## AlH(CH$_3$)Cl* dissociation to AlHCl* + CH$_3$* on Al$_3$Ta(110)-Al
harmonic transition-state theory on RPBE//rev-vdW-DF2 results
base-10 logarithm of the forward reaction rate constant in s⁻¹ at 200 °C: 4.2
base-10 logarithm of the forward reaction rate constant in s⁻¹ at 300 °C: 5.7
base-10 logarithm of the forward reaction rate constant in s⁻¹ at 400 °C: 6.7
log10(k$_{rev}$/s⁻¹) at 300 °C, per site at unit coverages: 9.9
log10 γ at 300 °C, γ = reaction probability per gas-surface collision: -0.9

## diamond cubic silicon, zinc at a substitutional site, charge 0, spin 1, about C3v symmetry, nucleus: Si with 3 Si at 2.33 to 2.35 Å and 1 Zn at 2.45 Å, 2.45 Å from the atom with the most spin, mean of 3 alike
r2SCAN on HSE06 geometries results
remark: the ground state is unsure; sensitive to the k-mesh; the isotropic part lacks core polarization
isotropic hyperfine interaction with the ²⁹Si nucleus: -38.7 MHz
b(²⁹Si) (A∥ = a + 2b): -12.6 MHz